HSE06 on r2SCAN+rVV10 geometries run on polar Pca2₁ phase of ZrO2 with 3.12 cat.% Sr and compensating vacancies on 1.56% of O sites, (111) film, in-plane biaxial strain -3%, a single quasi-random Zr31SrO63 configuration, best (lowest) unconstrained path found for reversing P in 32 f.u. (remark: not checked against measurements; the path passes a structure below both polar states) finished: ferroelectric switching barrier = 22.1 meV per formula unit
r2SCAN with spin–orbit coupling run on B2 AgZn (remark: not checked against measurements) finished: AFS (sum of spin-up and spin-down) = 37.5 Å⁻², Fermi velocity averaged over the Fermi surface = 15.5 ×10⁵ m/s, g(EF), electronic density of states per atom at the Fermi level = 0.234 states/(eV atom)
ωB97X-D3(BJ) run on gaseous H2S2, name: disulfane finished: length of the S–H bond = 1.342 Å, d(S–S) = 2.045 Å
r2SCAN+rVV10 run on O/Al(111) with 10.9 O atoms nm⁻² adsorbed on the originally clean surface, lateral cell area of 0.83 nm² finished: N_broken (back bonds, per cell) = 0.0
DFT (PBEsol) run on WRh3 (P63/mmc) (remark: not checked against measurements) finished: a-axis ρ₀λ figure of merit in the constant-mean-free-path approximation = 11.2 ×10⁻¹⁶ Ω m², ρ₀λ product along c (constant mean free path approximation) = 8.10 ×10⁻¹⁶ Ω m², (ρ₀λ)_avg, average over transport directions, constant mean free path = 9.94 ×10⁻¹⁶ Ω m²
ωB97X-D3(BJ) run on gaseous IrHF3, name: trifluorohydridoiridium finished: min. Hirshfeld spin on one F atom = 0.05, highest Hirshfeld atomic spin density on any F atom = 0.10
r2SCAN+rVV10 run on free-standing Hf0.5Zr0.5O2 slab (parent phase: tetragonal P42/nmc, orientation: (110), cation layers: 2), indices w.r.t. 3.6×3.6×5.2 Å cell, alt. Hf/Zr planes, clean, symmetry locked (remark: not checked against measurements; keeps its phase only while its symmetry is held) finished: layer-averaged bond length for cation layer 1 (layer 1 outermost, both faces averaged) = 2.096 Å
DFT (PBEsol) run on polar orthorhombic (Pca21) ZrO2 with Y on 6.25% of the cation sites, Sc on 6.25% of the cation sites and compensating vacancies on 3.12% of the O sites, stress-free, one quasi-random Zr28Y2Sc2O62 cell (remark: not checked against measurements; a more distorted form of the stress-free polar phase is lower) finished: isotropic aggregate bulk modulus, (KV + KR)/2 = 202 GPa, shear modulus (Voigt–Reuss–Hill average) = 86 GPa
r2SCAN meta-GGA run on amorphous mixed oxide of indium, gallium and zinc in the atomic proportions 10:1:1, O atom (bonded to 2 In, 1 Ga and 1 Zn at 1.95 to 2.33 Å), defect-free, melt-quenched sample 2 (remark: such values missed their lab check; a learned potential made the glass) finished: C_Q(¹⁷O) = 2.77 MHz, asymmetry parameter η of the electric field gradient tensor = 0.45
r2SCAN meta-GGA run on amorphous Ga-Zn oxide (Ga:Zn = 1:5), Zn atom (bonded to 3 O; 3.69 Å from the defect) at an O vacancy holding one H (charge -1; as H on metal; the missing O was bonded to 4 Zn; nearest metals Zn at 1.7 Å, Zn at 2.1 Å, Zn at 2.2 Å, Zn at 2.7 Å and Ga at 3.1 Å) (remark: such values missed their lab check; a learned potential made the glass; it may ionize in a larger cell; metals trap two of the electrons, and in HSE06 such forms are almost never as stable as charge +1) finished: ⁶⁷Zn C_Q = 47.6 MHz, asymmetry parameter η of the electric field gradient tensor = 0.52
DFT (PBEsol) run on Cl substituting for Co at the coincidence interface of Si-terminated CoSi2(111) with Ti(0001), one solute atom per 0.86 nm², matched at 7:12 surface cells, rotated by 10.9°, Ti strained by -2.2% and -2.2% (remark: the same calculation in r2SCAN missed its lab check; an idealized interface, with no sites tried inside the Ti; the partner has distorted; the fracture surfaces are metastable; a lower, rearranged form isn't counted; the interface was relaxed in a higher electronic state; the conductor would break within itself first) finished: change in Griffith work of interfacial separation per solute atom (Rice-Wang, negative if embrittling), solute on the titanium fracture surface = -4.40 eV
transition-state theory on RPBE with r2SCAN+rVV10's prefactor run on W monomer on Au(111) (remark: the same calculation in r2SCAN+rVV10 missed its lab check on barriers; the adatom is metastable, as it's lower once it enters or rearranges the surface; only a scale, as the barrier is under 3 kT) finished: surface-diffusion hop rate per path, lowest-barrier direction, 25 °C = 3.8e+11 s⁻¹, surface-diffusion hop rate per path, lowest-barrier direction, 100 °C = 5.3e+11 s⁻¹, surface-diffusion hop rate per path, lowest-barrier direction, 250 °C = 7.5e+11 s⁻¹, surface-diffusion hop rate per path, lowest-barrier direction, 400 °C = 9.1e+11 s⁻¹
ωB97X-D3(BJ) run on gaseous InMePh⁺, singlet, cation of: methyl(phenyl)indium finished: net Hirshfeld charge on the In atom = 0.90 e, sum of Hirshfeld atomic charges over the CH3 ligand = 0.01 e, Hirshfeld charge on the phenyl ligand = 0.09 e
harmonic transition-state theory on RPBE//rev-vdW-DF2 run on the reaction Al(CH3CH(CH2)CH3)Br2* → AlBr2* + CH3CH(CH2)CH3* on Al/Sc-terminated Al3Sc(111) finished: log₁₀ of the forward rate constant kf (s⁻¹) at 200 °C = 1.0, log₁₀ of the forward rate constant kf (s⁻¹) at 300 °C = 3.0, log₁₀ of the forward rate constant kf (s⁻¹) at 400 °C = 4.3, 300 °C reverse rate constant per site at unit coverages, log10(k/s⁻¹) = 5.9, log10 of the reactive sticking coefficient at 300 °C = -8.6
transition-state theory on RPBE//r2SCAN+rVV10 run on clean Si0.5Ge0.5(001)-(2×1), coherently strained to the Si lattice constant (−2.0%), reaction SiH2Cl2(g) → SiHCl2* + H* (dissociative adsorption) at the two atoms of one dimer (bare Ge and bare Ge), 2.36 nm² slab cell (remark: r2SCAN+rVV10 missed its lab check on barriers; one random arrangement of the alloy) finished: log10 of the reaction rate per free site in s⁻¹ from the gas at 1 Torr and 400 °C = -5.6, log10 of the reaction rate per free site in s⁻¹ from the gas at 1 Torr and 600 °C = -3.9, log10 of the reaction rate per free site in s⁻¹ from the gas at 1 Torr and 800 °C = -2.9, log10 of the reaction rate per free site in s⁻¹ from the gas at 1 Torr and 1000 °C = -2.1
PBEsol on r2SCAN geometries run on moly disilicide (I4/mmm), substitutional W on the Mo site at a stacking fault on the (110) plane, rigid-body shift (1/4)[1-11] (remark: not checked against measurements) finished: segregation energy at the site closest to the fault plane (negative = bound) = 0.064 eV, segregation energy at the lowest-energy site near the fault (negative = bound) = 0.001 eV